{"compound": "In2Sn5Bi2(40-1) surface", "space_group": "C2/m", "method": "r2SCAN+rVV10", "remark": "perhaps lowered by a distortion", "E_surf [J m⁻²]": 0.28}
{"compound": "2H-gallium phosphide", "experiment": "GaP (sphalerite, F-43m): formation enthalpy -24.9 kcal/mol (298 K, from cell with black phosphorus, emf)", "method": "r2SCAN+rVV10", "E_f [eV per atom]": -0.51}